Mo(C6H6)2 adsorbed on a full inhibitor layer of acetylacetone (enol) (bound by Hacac → C5H7O2* + ½ H2; 3.4 per nm²) on bare TiN(100) (1.78 nm² cell, gas at 10 Pa) was studied in transition-state theory on rev-vdW-DF2//r²SCAN+rVV10 (remark: not checked against measurements; a structure isn't fully relaxed; its electronic state is in doubt; with estimated vibrations), where its log10(θ) at adsorption-desorption equilibrium for the intact molecule, 250 °C, reactions ignored equals -8.4. The reaction Ru(PhEt)(Et-chd) → Ru(PhEt)* + Et-chd (Ru(PhEt)(Et-chd) = (1-ethyl-1,4-cyclohexadiene)(ethylbenzene)ruthenium) on m-ZrO2(-111) hydroxylated with 4.5 bridging OH nm⁻² (1.33 nm² cell, gas at 10 Pa) was studied in transition-state theory on HSE06-D3(BJ)//r²SCAN+rVV10 (remark: r2SCAN+rVV10 missed its lab check on sticking probabilities; a lower path may exist; a structure isn't fully relaxed; with estimated vibrations), where its Arrhenius activation energy referenced to the adsorbed state at 250 °C equals 2.00 eV, its log10 of the first-order rate constant for reaction of the adsorbed species, in s⁻¹, at 250 °C equals -6.5, its log10 of the back-reaction rate constant in s⁻¹ at 250 °C equals -0.5 and its log10 of the reaction probability at 250 °C equals -12.7. Within PBE0-D3(BJ), gaseous [La(OMe)3]2 is found to have an electric dipole moment of 0.49 D, a HOMO energy level of -7.00 eV, a calculated frontier orbital energy gap of 6.09 eV, a zero-point vibrational energy of 639.2 kJ/mol, a molar entropy under standard conditions of pressure, 298 K of 806 J/(mol K) and a harmonic wavenumber of the strongest infrared band of 1159 cm-1. zinc-blende GeSi (ordered model) was studied in PBEsol (partly with r²SCAN force constants), where its maximum phonon frequency equals 12.2 THz, its direction-averaged vST equals 3.41 km s⁻¹, its orientation-averaged fast shear wave velocity equals 3.85 km s⁻¹ and its directionally averaged longitudinal sound velocity equals 6.34 km s⁻¹. A vacant N site (Va_N) in zinc-blende BN (charge 0, spin 1/2, about D2d symmetry, nucleus: N with 4 B at 1.53 to 1.56 Å, 1.53 Å from the atom with the most spin, mean of 8 alike) was studied in r²SCAN on HSE06 geometries, where its ¹⁴N nuclear quadrupole coupling constant equals 0.22 MHz and its spin-up minus spin-down electron count in the atom's Voronoi cell equals 0.015 electrons. EtSH adsorbed on bare cubic TaN(100), distorted (coverage 0.65 per nm², intact) was studied in vdW-DF2 (remark: the thin slab distorts; the surface is metastable, as it has a lower form), where its d_min(S_ads-Ta_surf) equals 2.73 angstrom. Within HSE06 on r²SCAN geometries, an O atom (bonded to 3 In and 1 Ga at 2.06 to 2.35 Å) in amorphous InGaZnO4 quenched at 3 K/ps (defect-free, quenched sample 7) (remark: such values missed their lab check; a learned potential made the glass) is found to have a ¹⁷O C_Q of 3.01 MHz. W on In's site with added H near the interface of amorphous Al2O3 on amorphous In3GaZn2O8 (0.3 Å into the amorphous In3GaZn2O8 from interface 1) was studied in HISS (remark: one site in one model; not checked against measurements), where its passivation energy with respect to molecular H2 for EF at midgap of amorphous In3GaZn2O8 (exothermic < 0) equals -0.88 eV. Within hybrid DFT (HSE06), Si-vacancy-assisted migration of Si-site As in 4H-SiC [P6_3mc, hexagonal] (path: the lowest for long-range travel within one plane, charge -2) (remark: a rival form or path lies close; the supercell may bias an open shell's anisotropy; not checked against measurements) is found to have a dE_m/dε for in-plane biaxial strain, (001) plane (ε > 0 in tension) of -13 meV/%, a (∂Em/∂ε)_min over orientations, uniaxial stress along [100], tension positive of -42 meV/% and a largest (most positive) strain coefficient of the migration energy among orientations, under uniaxial tension along [100] of 62 meV/%. *SiH2F → *SiHF + *H on Mo3Si(110) (Si-terminated) was studied in rev-vdW-DF2 (remark: this method missed its lab check), where its reaction barrier measured from the adsorbed reactant equals 0.12 eV. Within transition-state theory on optB88-vdW//r²SCAN+rVV10, the reaction Ru(tmm)(CO)3 → Ru(tmm)(CO)2* + CO* (Ru(tmm)(CO)3 = tricarbonyl(trimethylenemethane)ruthenium) at a full inhibitor layer of benzotriazole (bound by benzotriazole → C6H4N3* + ½ H2; 4.7 per nm²), less one molecule per cell, on bare Cu(111) (1.48 nm² cell, gas at 10 Pa) (remark: not checked against measurements; the inhibitors move aside, over an unknown barrier; with estimated vibrations) is found to have a log10 of the first-order rate constant for reaction of the adsorbed species, in s⁻¹, at 250 °C of -10.2. Within r²SCAN-D4//ωB97X-D3(BJ), the process SbCl2Br(g) + e⁻ → SbCl2(g) + Br⁺(g) + 2e⁻ (remark: not checked against measurements) is found to have a thermodynamic threshold energy at 0 K of 14.67 eV. Fe at a substitutional site (Fe_Si) in Si (charge -1, spin 5/2, about Td symmetry, nucleus: Si with 4 Si at 2.34 to 2.36 Å, 3.86 Å from the atom with the most spin, mean of 12 alike) was studied in hybrid DFT (HSE06) (remark: the isotropic part lacks core polarization), where its isotropic hyperfine interaction with the ²⁹Si nucleus equals -3.63 MHz and its silicon-29 dipolar hyperfine coupling constant (A∥ − A_iso)/2 equals -0.67 MHz. Within r²SCAN+rVV10, monoclinic (P21/c) Hf0.5Zr0.5O2 with Ce on 12.5% of the cation sites (stress-free, one quasi-random Hf14Zr14Ce4O64 cell) (remark: not checked against measurements) is found to have a B_VRH of 151 GPa and a Hill shear modulus, GH of 80 GPa. Within DLPNO-CCSD(T)/CBS//B3LYP-D4 plus ωB97M-V/SMD solvation, the aqueous cleavage of the Si-O bond of Si(OH)2-O in the ring Si(OH)2O(SiH2O) (a cluster model of strained SiO2) by F⁻ (3 further explicit waters, etchant at 1 mol/L, associative path) (remark: this method missed its lab check; the change with temperature is unreliable) is found to have a base-10 logarithm of the per-bond Eyring rate in s⁻¹ at 80 °C and an etchant concentration of 1 mol L⁻¹ of 7.0. Within BEEF-vdW on rev-vdW-DF2 geometries, an ordered monolayer of the phosphonic acid C8H19O3P (R-PO(OH)2 → RPO3* + H2, R = octyl) on bare Au(111) surface (4.58 molecules per nm², 1 per cell) (remark: not checked against measurements; without the herringbone reconstruction) is found to have a per-molecule reaction energy ΔEr (from the uncoated surface and gaseous reactant, ΔEr < 0 favorable) of 1.32 eV and a work function of the unfunctionalized surface of 5.34 eV. anatase TiO2 with 1 Pb for Ti and 1 O vacancy in 8 formula units (lowest arrangement found, stress-free, space group Cm) was studied in r²SCAN+rVV10 (remark: not checked against measurements; the anatase cell is partly reconstructed), where its smallest unit-cell parameter equals 3.625 angstrom, its intermediate lattice parameter equals 3.829 angstrom, its largest of the lattice constants a, b and c equals 10.580 angstrom, its volume per formula unit equals 36.33 Å3 and its maximum deviation of the atoms from their ideal crystallographic positions equals 1.03 angstrom. Within rev-vdW-DF2, the elementary step Ru(PF2)(PF3)* + * → Ru(PF2)* + PF3* on Ru(0001) (remark: this method puts whole depositions too far uphill) is found to have a reaction energy for separately adsorbed reactants and products of 0.02 eV. Within ωB97M-V//ωB97X-D3(BJ), the gas-phase dissociation SeMe(SiH3) → SeMe + SiH3 (remark: not checked against measurements) is found to have a dissociation energy at 0 K of 3.11 eV. Within DFT (PBEsol), (Ca, Si)-codoped w-AlN with Ca on 25% and Si on 25% of cation sites (stress-free, one quasi-random Al24Ca12Si12N48 cell, uniform polarization reversal through the layered hexagonal structure) (remark: not checked against measurements) is found to have a ferroelectric switching barrier of 272.2 meV per formula unit, a ΔE between final and initial polarization states, E_final − E_initial, with dopants kept on their original sites of 7.9 meV per formula unit and a Ps along c (ΔP/2) of 119.6 μC cm⁻². Within scalar-relativistic r²SCAN, an isolated pair of neutral Ta and W atoms (lowest electronic state found, spin-unrestricted) is found to have a mean-square total spin ⟨S²⟩ at a distance of 1 Å of 0.75, a mean-square total spin ⟨S²⟩ at a distance of 1.1 Å of 0.75, a mean-square total spin ⟨S²⟩ at a distance of 1.2 Å of 0.75, a mean-square total spin ⟨S²⟩ at a distance of 1.3 Å of 0.75, a mean-square total spin ⟨S²⟩ at a distance of 1.4 Å of 0.75 and a mean-square total spin ⟨S²⟩ at a distance of 1.5 Å of 0.75. Si-doped Ge (Fd-3m, 8.1×10²⁰ cm⁻³, 1.85 at.% substitutional Si) (periodic array of neutral dopants, at the undoped r2SCAN lattice, no spin-orbit coupling, conduction band edge taken at L) was studied in HSE06 on r²SCAN geometries (remark: not checked against measurements), where its VBM energy of the doped crystal relative to the pristine VBM, after alignment at the host cores equals -0.012 eV, its valence-band-edge spectral weight after doping equals 100 %, its fraction of the valence band edge state on silicon equals 1.1 %, its doping-induced conduction band edge shift (aligned at the host cores) equals 0.004 eV, its Bloch character retained by the conduction band edge equals 100 % and its silicon character of the conduction band edge equals 1.5 %. interstitial H near the interface of HfO2 on In-terminated InP(001) (0.1 Å into the amorphous HfO2 from interface 2, the lower cation-terminated (001) face of InP against HfO2, bonded to 1 O at charge +1, bonded to 1 O at charge -1) was studied in hybrid DFT (HSE06) (remark: one site in one model; one charge is only metastable; includes a wider rearrangement of the stack; the H stays a proton, with its electrons on the stack's own atoms; this method missed its lab check; includes rebonding), where its total mass-weighted displacement, +1/-1 equals 25.9 amu^½ Å. The reaction [C4H10O3P]* + Mo(PhEt)2 → [C4H10O3P]Mo(PhEt)* + PhEt (Mo(PhEt)2 = bis(ethylbenzene)molybdenum) at a full inhibitor layer of butylphosphonic acid (bound by BuPO3H2 + OH* → PC4H10O3* + H2O; 5.4 per nm²), less one molecule per cell, on amorphous Al2O3 with 7.2 OH/nm² (1.11 nm² cell, gas at 10 Pa) was studied in transition-state theory on rev-vdW-DF2//r²SCAN+rVV10 (remark: not checked against measurements; from a constrained structure, not a true saddle; one patch of a glass that a learned potential made; the products lie above the transition state; the reference layer relaxed to a lower form; the slab has a lower form; with estimated vibrations), where its log10 of the reaction probability at 250 °C equals -24.8. Within r²SCAN + Kubo-Greenwood on PBEsol geometries, randomly placed Mo vacancies in Mo2N [I41/amd] (6.2 per 100 lattice sites, or 9% of the Mo sites, atoms at rest, averaged over directions) (remark: not checked against measurements; the perfect host distorts too; even the perfect host changes shape in PBEsol, so it may not keep this structure) is found to have a ρ0 of 144 μΩ-cm and a ρ_res/c (c = defect concentration) of 23 μΩ cm per % of sites. Within DFT (r2SCAN), Au substituting for Hf (Au_Hf) in orthorhombic HfO2 [Pca2_1, orthorhombic] (remark: the spin is unsure) is found to have a μ_Au in the PAW sphere at defect charge state q = -2 of 0.53 Bohr magnetons. The band of the Si-Ge stretch of GeH3 bonded to Si (mixed with the motion of the slab's own bonds; one mode per cell) at the reacting site after the step GeH4(g) → GeH3* + H* (at the two atoms of one dimer (bare Si and bare Si)) on clean Si0.25Ge0.75(001)-2×1 (2.5 nm² cell) was studied in r²SCAN+rVV10 (remark: not checked against measurements; this method's intensities are noisy on Si and Ge, and weak ones by twofold or more; the product may have lower forms), where its out-of-plane IR intensity per cell equals 0.2 km/mol. cubic PtBaSi [P2_13, cubic] (r2SCAN structure) was studied in PBEsol + Boltzmann transport with a constant mean free path (remark: not checked against measurements), where its three-axis average of the transverse orbital MR at a field-mean free path product of 100 T nm equals 0.90 %, its three-axis average of the transverse orbital MR at a field-mean free path product of 1000 T nm equals 47 %, its three-axis-averaged longitudinal orbital magnetoresistance at Bλ = 100 T·nm equals 0.42 % and its three-axis-averaged longitudinal orbital magnetoresistance at Bλ = 1000 T·nm equals 14 %. Within r²SCAN+rVV10, the short-circuited Al/PbTiO3/Al heterostructure (tetragonal P4mm film, all layers (001)-oriented) (17 cation planes thick, ending in TiO2, fcc Al strained to fit the film, abrupt single-domain model) (remark: not checked against measurements; sensitive to the k-mesh; carriers spilled into the film in r2SCAN+rVV10, so barriers and fields reflect a pinned band edge, not the interface) is found to have an Ez in the film (+z along the out-of-plane polarization) of -0.5 MV/cm. Within PBE0-D3(BJ)//ωB97X-D3(BJ), the gas-phase dissociative electron attachment e⁻ + HfCp2(OMe) → HfCp2 + OCH3⁻ (remark: not checked against measurements; a ground state's spin is unsure) is found to have a thermodynamic threshold energy at 0 K of 3.45 eV. Within RPBE//rev-vdW-DF2, loss of one Cl atom from adsorbed Ti(CH3)Cl to the surface, forming Ti(CH3)* and Cl*, on Si-terminated TiSi2 (C54) (111) is found to have a reaction barrier measured from the adsorbed reactant of 0.78 eV. the gas-phase ion-pair formation e⁻ + Sb(iPr)Cl2 → Sb(iPr)Cl⁺ + Cl⁻ + e⁻ was studied in CCSD(T)//ωB97X-D3(BJ) (remark: not checked against measurements), where its thermodynamic threshold energy at 0 K equals 7.65 eV.